Computed values

hexagonal LaCu<sub>2</sub>Ga<sub>3</sub> in P6/mmm / DFT-PBEsol (remark: without LO-TO splitting) / highest optical phonon frequency at Γ 250 cm^-1
rhombohedral ordered Mg<sub>0.2</sub>Hg<sub>0.6</sub>Zn<sub>0.2</sub>Te in R3m / DFT-PBEsol (remark: without LO-TO splitting) / highest optical phonon frequency at Γ 263 cm^-1
rhombohedral ordered ZnIn<sub>1.5</sub>Ga<sub>0.5</sub>O<sub>4</sub> in R-3m / RPA@r²SCAN / ΔE<sub>f</sub> -1.86 eV/atom
triclinic LiRuCl<sub>6</sub> in P-1 / M08-SO / calculated band gap 4.44 eV
monoclinic K<sub>2</sub>PbZrTe<sub>4</sub> in P2/m / hybrid DFT (HSE06) (remark: doubtful) / electron effective mass 0.50 m_e
tetragonal Au<sub>3</sub>InSb<sub>2</sub> in I4/mmm / PET-OMat-S (machine-learned potential) (remark: without LO-TO splitting) / highest optical phonon frequency at Γ 136 cm^-1
tetragonal CuHg<sub>2</sub>AlS<sub>4</sub> in I-4 / DFT (r2SCAN) / cell volume per atom 21.8 Å^3/atom
orthorhombic ordered Cd<sub>0.4</sub>Zn<sub>0.6</sub>S<sub>0.4</sub>Se<sub>0.6</sub> in Imm2 / MACE-MPA-0 (machine-learned potential) / ΔE<sub>f</sub> -0.69 eV/atom
cubic ordered La<sub>3</sub>Sn<sub>0.5</sub>Si<sub>0.5</sub>C in Fm-3m / hybrid DFT (HSE06) / bulk modulus B<sub>0</sub> 68 GPa
RbMoF6 in R-3 / PET-OMat-S (machine-learned potential) / isotropic shear modulus μ (Hill approximation) 6.54 GPa / VRH Young's modulus 16.99 GPa / C<sub>11</sub> 27.83 GPa / C<sub>12</sub> 11.82 GPa / C<sub>13</sub> 6.04 GPa / C<sub>33</sub> 24.89 GPa
orthorhombic ordered Mg<sub>0.875</sub>Cd<sub>0.125</sub>O in Pmmm / DFT-PBEsol / ΔE<sub>f</sub> -2.56 eV/atom
hexagonal ZrNiSi in P6<sub>3</sub>mc / PET-OMat-S (machine-learned potential) / isotropic shear modulus μ (Hill approximation) 90.96 GPa / VRH Young's modulus 227.0 GPa / C<sub>11</sub> 271.0 GPa / C<sub>12</sub> 100.4 GPa / C<sub>13</sub> 98.14 GPa / C<sub>33</sub> 222.3 GPa